Calculated properties

When a surface Ni atom (bonded to 6 Si, and to Ti of the adsorbate; 1.2 Å below the adsorbate-free surface's top heavy atom; one of 2 alike) beside reacted TiCl4 (split into Cl3Ti (on Ni and Si) and Cl (on Si)) on bare, unpassivated NiSi(010) (space group No. 62, Pnma setting, b shortest) (surface coverage 0.89 nm⁻²) is calculated with r2SCAN+rVV10 (remark: the thin slab distorts; the surface is metastable, as it has a lower form; other products may be lower), the length of the shortest nickel–silicon bond is 2.35 angstrom, the length of the longest nickel–silicon bond is 2.64 angstrom and the nickel–titanium bond distance to the adsorbate is 2.77 angstrom. We ran ωB97X-D3(BJ) on gaseous ZrCl3(NMe2)⁻ (doublet, anion of: trichloro(dimethylamido)zirconium) and found that its widest Cl–Zr–N angle is 128 degrees. We ran ωB97X-D3(BJ) on gaseous Se(NH2)⁻ (singlet, anion of: amidoselenium) and found that its harmonic frequency 1 of 6 (lowest to highest) is 576 cm⁻¹, its harmonic frequency 2 of 6 (lowest to highest) is 886 cm⁻¹, its harmonic frequency 3 of 6 (lowest to highest) is 997 cm⁻¹, its harmonic frequency 4 of 6 (lowest to highest) is 1590 cm⁻¹, its harmonic frequency 5 of 6 (lowest to highest) is 3491 cm⁻¹ and its harmonic frequency 6 of 6 (lowest to highest) is 3572 cm⁻¹. We ran transition-state theory on r2SCAN+rVV10 on the reaction [S]* + AlMe3 → Me* + [S]AlMe2* (AlMe3 = trimethylaluminium) at a full inhibitor layer of butanethiol (bound by BuSH → C4H9* + S* + ½ H2; 2.7 per nm²) on pristine W(110) (1.48 nm² surface unit cell, gas-phase pressure of 10 Pa) (remark: not checked against measurements; the product can fall back, so it assumes a further step that takes 1 s; with estimated vibrations) and found that its log10 of the net turnover frequency in s⁻¹ at 150 °C, neglecting competing reactions is -17.5, its log10 of the net turnover frequency in s⁻¹ at 250 °C, neglecting competing reactions is -17.0 and its log10 of the net turnover frequency in s⁻¹ at 350 °C, neglecting competing reactions is -16.7. When an In atom (bonded to 5 O and 1 H; to 5 O without the defect; 1.93 Å from the defect) at interstitial H (charge -1; as H on metal; nearest metals Zn at 1.8 Å, In at 1.9 Å, Zn at 2.0 Å, Zn at 3.0 Å and In at 3.1 Å) in amorphous In-Zn oxide (In:Zn = 1:1) is calculated with r2SCAN (remark: such values missed their lab check, which had only other elements; a learned potential made the glass; it may ionize in a larger cell; usually not the lowest form at this charge), the ¹¹⁵In NQCC (C_Q) is -126 MHz and the EFG asymmetry parameter η is 0.86. We ran scalar-relativistic MP2 on an isolated pair of neutral Ru and Ag atoms (lowest electronic state found, spin-unrestricted) (remark: unlike r2SCAN's) and found that its N_α − N_β at R = 1.4 Å is 1, its N_α − N_β at R = 1.5 Å is 1 and its N_α − N_β at R = 1.6 Å is 1. We ran HISS on O at an interstitial site in amorphous In-Ga oxide (In:Ga = 3:1 at. ratio) (at a site where it rests at charge 0 as a peroxide ion, with O bonded to In at 2.11 Å, In at 2.13 Å, and O bonded to In at 2.12 Å, Ga at 2.14 Å, Fermi level at the conduction band minimum, against ½O2) (remark: a learned potential made the glass; not checked against measurements, and a related check on crystals missed; one site in one model; includes a lasting rearrangement of the glass) and found that its E_form, charge state 0 is 0.95 eV. When the dissociative attachment process e + GeH₂ → H + GeH⁻ in the gas phase is calculated with CCSD(T)//ωB97X-D3(BJ) (remark: not checked against measurements), the thermochemical onset at 0 K is 1.77 eV. When the gas-phase reaction GeH2Cl2 → GeHCl2 + H is calculated with a collision-limit estimate on ωB97M(2)//PBE0-D3(BJ) (remark: not checked against measurements), the log₁₀ of the upper-bound high-pressure-limit rate coefficient in s⁻¹ at 200 °C is -20.6, the log₁₀ of the upper-bound high-pressure-limit rate coefficient in s⁻¹ at 300 °C is -14.0 and the log₁₀ of the upper-bound high-pressure-limit rate coefficient in s⁻¹ at 400 °C is -9.3. We ran r2SCAN on an H atom (neighbours In at 1.81 Å (which has 4 O), In at 2.08 Å (5 O), In at 2.21 Å (3 O); nearest O at 2.47 and 2.63 Å) at an O vacancy holding one H (charge -1; as H on metal; the missing O was bonded to 3 In; nearest metals In at 1.9 Å, In at 2.2 Å, In at 2.4 Å, In at 2.5 Å and Ga at 3.6 Å) in amorphous indium gallium zinc oxide with an atomic ratio of In:Ga:Zn = 5:1:6 (remark: such values missed their lab check, which had only other elements; a learned potential made the glass; it may ionize in a larger cell; metals trap two of the electrons, and in HSE06 such forms are almost never as stable as charge +1; includes a lasting rearrangement of the glass) and found that its ²H QCC (C_Q) is 0.054 MHz and its EFG asymmetry parameter η is 0.47. When perovskite-type SrTiO₃ ((001) film at 0% biaxial strain, space group Cc, pseudocubic axes a ≤ b, single domain at 0 K and fixed strain) is calculated with r2SCAN+rVV10 with PBEsol's Born charges and ε∞ (remark: this method missed its lab check; functionals disagree on how polar it is; seems to include a switch that may be irreversible; the cell is polar, so this may be a frozen ferroelectric's response; its symmetry isn't settled; r2SCAN+rVV10 missed a lab check of how strain shifts anatase's soft mode; omits the quantum motion that keeps real SrTiO3 non-polar), the through-thickness polarization induced by a 1 MV/cm field (polarity with the stronger response) is 29.98 μC cm⁻² and the stored energy density at an out-of-plane field of 1 MV/cm in the softer direction is 4.91 J/cm³. When the gas-phase dissociation AlMe2(OAc) → AlMe(OAc) + CH3 is calculated with PBE0-D3(BJ)//ωB97X-D3(BJ) (remark: not checked against measurements), the BDE(0 K) is 3.55 eV.